DFT results

| formula | space group | case | method | remark | computed energy gap [eV] |
|---|---|---|---|---|---|
| Hg₂Zn₃SSe₄ | R3m | +3.6% (11-20) biaxial strain | rVV10 | - | 0.0 |
| InGa₄P₅ | R3m | - | HSE | - | 2.0 |
| InAl₂PN₂ | P3m1 | - | r²SCAN | - | 0.0 |
| Zn₄SSe₃ | I-42m | -1% axial strain in the [001] direction | r²SCAN | - | 2.0 |
| AlGaS2Se | Cm | - | HSE | - | 2.0 |
| TiAuZnGa | Pmmm | - | r²SCAN+rVV10 | - | 0.0 |
| B₇N₄P₃ | I-4m2 | pressurized to 4.5 GPa | GGA-PBEsol | - | 0.4 |
| Ag5Sn | P-62m | - | HSE | - | 0.0 |
| Cs₂KRuH₆ | Fm-3m | - | HSE | doubtful: the run may have ended in a false, metastable or unconverged electronic or spin state | 0.0 |
| Nb₃Mn | Cmmm | - | GGA-PBEsol | - | 0.0 |
| Ta4WN5 | P-6m2 | - | HSE | - | 0.0 |
| Al₄GaN₅ | Immm | -3.6% (001) biaxial strain | GGA-PBEsol | - | 2.9 |